| Compound | Space group | Case | Theory | Remark | Result |
|---|---|---|---|---|---|
| peroxide-type STH defect (q = +2) in a-InGaZnO4 | - | on atoms up to a few Å from a valence-band-edge O atom initially bound to Ga at 1.87 Å and to Zn at 1.94 and 2.07 Å | DFT-r2SCAN | a learned potential made the glass; not checked against measurements, and a related check on crystals missed; one site in one model; the holes would rather be in the valence band | transition level below conduction band (+2/0) 1.37 eV; transition level above valence band (+2/0) -0.01 eV |
| SiO2 (silicon dioxide) | P3121, no. 152 | α-quartz polymorph, expanded under negative hydrostatic pressure | DFT-r2SCAN | the structure may change to another form before the highest stress | volume change (at 4% mean linear strain) 12.5 %; volume change (at 4.2% mean linear strain) 13.3 %; volume change (at 4.5% mean linear strain) 14.1 %; volume change (at 5% mean linear strain) 15.8 %; volume change (at 6% mean linear strain) 19.1 %; volume change (at 8% mean linear strain) 26.0 % |
| binding of F⁻ to [VOF4(H2O)]²⁻ in water to give [VOF5]³⁻ and H2O | - | - | r2SCAN-D4/SMD//B3LYP-D4 with 12 explicit outer waters | the same calculation in ωB97M-V/SMD missed its lab check; the method's mean absolute error on like measurements is 1.9 log units | log10 of the binding constant at 25 °C -4.5 |
| gaseous In(OSiH3) | - | name: (siloxo)indium | ωB97X-D3(BJ) | - | In-O distance 2.015 Å |
| inward diffusion of B at the Ta(110) surface | - | 1.6 B atoms/nm², from its most stable site up to 2.15 Å deep to that 2.15 to 4.3 Å deep | rev-vdW-DF2 + harmonic transition-state theory | not checked against measurements | log10 of the rate constant in s⁻¹ (200 °C) -3.1; log10 of the rate constant in s⁻¹ (300 °C) -0.2; log10 of the rate constant in s⁻¹ (400 °C) 1.8 |
| [Ni(H2O)6]²⁺ + C2H3O2⁻ = [Ni(C2H3O2)(H2O)5]⁺ + H2O (aqueous) | - | ligand, in any protonation state: acetate | r2SCAN-D4/SMD//B3LYP-D4 with no outer waters | the same calculation in ωB97M-V/SMD missed its lab check; the method's mean absolute error on like measurements is 8.8 log units | log10 of the binding constant at 25 °C 9.1 |
| columnar-ordered Sc-substituted wurtzite AlN (Sc on 41.7% of cation sites, filled columns parallel to the c axis) | - | σ = 0, Al28Sc20N48 supercell | r2SCAN+rVV10 | - | mean Bader charge of Al 2.49 e; mean Bader charge of Sc 1.89 e; mean Bader charge of N -2.24 e |
| ZnCl(CO)⁻ formation by electron attachment to gas-phase ZnCl2(CO) with loss of a neutral chlorine atom | - | - | PBE0-D3(BJ)//ωB97X-D3(BJ) | not checked against measurements | thermochemical threshold energy at 0 K 2.33 eV |
| Rh single atom + V_Se(top) + V_Se(bottom), nearest pair, in free-standing 1T-PtSe2 monolayer | - | at its landing site | r2SCAN+rVV10 | - | Bader charge of Rh 0.21 e; Hirshfeld moment of Rh 0.88 μB; net spin moment 1 μB; shortest Rh-Pt distance 2.50 Å |
| zinc-blende ZnSe | F-43m, no. 216 | Zr_Zn defect, chemical potentials referenced to the elemental phases | rev-vdW-DF2 with HSE06 band edges | not checked against measurements | formation energy with Fermi level in mid gap 0.16 eV; most stable charge with Fermi level in mid gap 2 e |
| NF3/AlN(10-10), clean surface | - | coverage 1.08 per nm², reacted: split into N (on N) and 3 × F (on Al), 3 F-N bonds opened | HSE06-D3//r2SCAN+rVV10 | not checked against measurements; other products may be lower | reactive adsorption energy from the gas (negative if exothermic) -10.61 eV |
| amorphous indium zinc oxide with an atomic In:Zn ratio of 1:2 | - | In atom (bonded to 6 O; 2.64 Å from the defect) at interstitial H (charge +1; as a hydroxyl; nearest metals Zn at 2.5 Å, Zn at 2.6 Å, In at 2.6 Å, In at 2.6 Å and Zn at 2.8 Å) | DFT-r2SCAN | not checked against measurements; a learned potential made the glass; without the cell's charged background, about 0.2 eV higher per unit of positive charge; with the core hole its sign may differ | initial-state In 1s binding-energy shift (relative to its element's mean in the defect-free film) 0.06 eV; initial-state In 1s binding-energy shift (relative to the same atom without the defect) 0.20 eV |
| zinc-blende Ge0.5Si0.5 | - | Ru_Ge defect, modeled as ordered, uncharged defect | HSE06 (partly with r2SCAN force constants) + T-matrix and Boltzmann transport | the same calculation in r2SCAN missed its lab check; from a small supercell, whose images affect the defect strongly; the real, disordered material conducts heat much less well | threshold defect concentration (lowering the lattice thermal conductivity at 300 K by 10%) 1.2e+19 cm⁻³; threshold defect concentration (lowering the lattice thermal conductivity at 300 K by 50%) 2e+20 cm⁻³ |
| the transition state of the gas-phase oxidative addition MoCp2 + Si2H6 → Mo(SiH3)2Cp2 | - | triplet path | ωB97X-D3(BJ) | - | magnitude of the imaginary frequency 123 cm-1; total Hirshfeld charge on the first reactant's atoms 0.25 e; net spin population on the first reactant's atoms 1.66 |
| gas-phase reaction Al(CH3CH(CH2)CH3)2(dmap) → AlH(CH3CH(CH2)CH3)(dmap) + CH3C(CH2)CH3 | - | dmap: 1-dimethylamino-2-propoxide | transition-state theory on ωB97M-V//PBE0-D3(BJ) with Lindemann falloff | this method missed its lab check on main-group rates | log10 of the rate constant in s⁻¹ (300 °C, in 100 Pa of N2) -2.9 |
| oxygen interstitial (O_i) in amorphous In-Ga oxide with In:Ga = 1:1 | - | at a site where it rests at charge 0 as a peroxide ion, with O bonded to Ga at 1.93 Å, and O bonded to Ga at 1.87 Å, Ga at 1.91 Å | DFT-r2SCAN | a learned potential made the glass; not checked against measurements, and a related check on crystals missed; the RPA puts such levels lower in energy; one site in one model | transition level below conduction band (0/-2) 0.90 eV |
| monoclinic ZrO2 | P21/c | S on O's site, on the O site with 3 Zr neighbours at a mean 2.09 Å, net spin 1 μB at charge +5 and 0 μB at charge +4, in a metastable form at charge +4 | DFT-HSE06 | it has rearranged away from the named sites; one charge is never the lowest (negative U); an unsure charge correction; the host itself traps this carrier about as well | transition level above valence band (+5/+4) 0.55 eV; transition level below conduction band (+5/+4) 4.74 eV |
| the gas-phase dissociative ionization e⁻ + AcOH → OAc⁺ (rearranged) + H + 2 e⁻ | - | parent molecule: acetic acid | CCSD(T)//ωB97X-D3(BJ) | - | thermochemical threshold energy at 0 K 12.32 eV |
| Bi segregant at the Σ11 (113)[1-10] STGB in fcc Cu | - | segregation site: most compressed Cu, boundary area per solute atom = 0.85 nm² | DFT-r2SCAN | this method missed its lab check | segregation energy from a substitutional site in bulk Cu (negative if bound) 0.01 eV |
| SiF2* dissociation to SiF* + F* at the (110) surface of molybdenum | - | - | harmonic transition-state theory on r2SCAN+rVV10//rev-vdW-DF2 | the same calculation in rev-vdW-DF2 missed its lab check on barriers | log10 of the forward rate constant in s⁻¹ (200 °C) 8.8; log10 of the forward rate constant in s⁻¹ (300 °C) 9.5; log10 of the forward rate constant in s⁻¹ (400 °C) 9.9; log10 of the backward rate constant in s⁻¹ (300 °C, per site at unit coverages) 4.8; log10 of the reaction probability per collision from the gas (300 °C) 0.0 |
| MeOH adsorbed on chlorinated monoclinic HfO2(-111), with 2.3 terminal Cl and 6.9 bridging Cl per nm² | - | coverage 0.76 × 10¹⁴ cm⁻², molecular state | r2SCAN+rVV10 | - | net Bader charge on the adsorbate 0.03 e; vacuum level shift on adsorption -0.53 eV |
| NiSi (nickel monosilicide) | Pnma, no. 62 | neutral V_Ni defect | DFT-r2SCAN | not checked against measurements | formation energy (against bulk Ni) 2.06 eV |
| RhHF5* dissociation to RhF5* + H* at the (111) surface of rhodium | - | - | optB88-vdW//rev-vdW-DF2 | this method puts whole depositions too far uphill | reaction energy (each species adsorbed separately) -0.89 eV |
| Zr4Al3 | P6/mmm | interstitial Al | r2SCAN + dilute-defect thermodynamics | not checked against measurements; a host atom left its site as it relaxed | effective formation energy at low temperature (stoichiometric crystal) 4.31 eV |
| rutile germanium oxide | P42/mnm, no. 136 | Mo_Ge defect, lowest-energy configuration for each charge state | DFT-HSE06 | not checked against measurements | change in formation energy at a hydrostatic volume change of -1.5% (charge +2, Fermi level at the valence band top) 155 meV; change in formation energy at a hydrostatic volume change of +1.5% (charge +2, Fermi level at the valence band top) -156 meV; change in formation energy at -2% biaxial strain in the (001) plane (charge +2, Fermi level at the valence band top) 240 meV; change in formation energy at +2% biaxial strain in the (001) plane (charge +2, Fermi level at the valence band top) -302 meV; change in formation energy at -1% strain under uniaxial stress along [100] (charge +2, Fermi level at the valence band top) 22 meV; change in formation energy at +1% strain under uniaxial stress along [100] (charge +2, Fermi level at the valence band top) -52 meV |
| gas-phase dissociative electron attachment e⁻ + Mo(MeCp)(CO)2(NO) → Mo(MeCp)(CO)2 + NO⁻ | - | - | B2GP-PLYP-D3(BJ)//ωB97X-D3(BJ) | not checked against measurements | thermochemical threshold energy at 0 K 3.95 eV |
| tetragonal (P42/nmc) Hf0.5Zr0.5O2:Ca with Ca at a cation-site fraction of 6.25% and compensating V_O at an O-site fraction of 3.12% | - | epitaxially strained to the (111) plane of the polar phase at -2% biaxial strain, in its own lowest-energy orientation, single Hf15Zr15Ca2O62 SQS | r2SCAN+rVV10 | the tetragonal cell is distorted, and is tetragonal only on average | volume per cation site 33.25 Å³; mean in-plane stress (positive if tensile) -4.0 GPa |
| HfCl4/wz-ZnO(10-10) (clean) | - | coverage 0.75 × 10¹⁴ cm⁻², molecular state | r2SCAN+rVV10 | - | shortest bond from adsorbate Cl to surface Zn 2.34 Å; shortest bond from adsorbate Hf to surface O 2.02 Å; largest change in Hf-Cl bond length on adsorption 0.273 Å |
| pristine W(110) | - | reaction [C2H5O]* + MoOCl4 → Cl* + [C2H5O]MoOCl3 at a full inhibitor layer of ethanol (bound by EtOH → C2H5O* + ½ H2; 6.7 per nm²), 1.48 nm² of surface per supercell | rev-vdW-DF2//r2SCAN+rVV10 | not checked against measurements; other bonds change too | reaction energy (from the separated reactants to the adsorbed products) -1.61 eV; reaction energy (from the separated reactants to the separated products) -0.35 eV |
| β-Ga2O3 | C2/m | interstitial O, charge 0, on the O site with 3 Ga at 1.84 to 1.94 Å, atom: O with 1 O at 1.45 Å and 1 Ga at 1.91 Å, part of the defect | PBEsol ΔSCF on r2SCAN geometries | such values missed their lab check | core-level O 1s binding-energy shift (relative to the mean over O's sites in the perfect crystal) 0.97 eV |
| Ti (titanium) | P63/mmc, no. 194 | under uniaxial tension along [0001], all other stress components relaxed | DFT-r2SCAN | in r2SCAN the structure is unstable, or nearly so, even before it's strained | shortest Ti-Ti distance (among the unstrained crystal's neighbours, at the highest stress) 2.7 Å; longest Ti-Ti distance (among the unstrained crystal's neighbours, at the highest stress) 3.65 Å |
| 4H-SiC | P63mc | interstitial N, 4H polytype, charge 0, Cs symmetry, local vibrational mode: the 2nd highest of 4, mostly of atoms other than the defect's N | RPBE at r2SCAN's lattice | - | harmonic wavenumber 1031 cm-1 |